First-principles data

orthorhombic La$_2$SbTe$_2$ (#72)
functional: r2SCAN+rVV10
crystallographic density D$_x$: 6.11 g/cm³
decomposition energy ΔE$_d$ (compound minus competing phases): 131 meV atom⁻¹
cohesive energy per atom: 4.83 eV atom⁻¹
DOS(E$_F$): 0.13 per eV per atom

LiFeAlTe4 (Pc)
functional: r²SCAN
crystallographic density D$_x$: 4.73 g/cm³
decomposition energy ΔE$_d$ (compound minus competing phases): 178 meV atom⁻¹
cohesive energy per atom: 3.05 eV atom⁻¹
DOS(E$_F$): 0.32 per eV per atom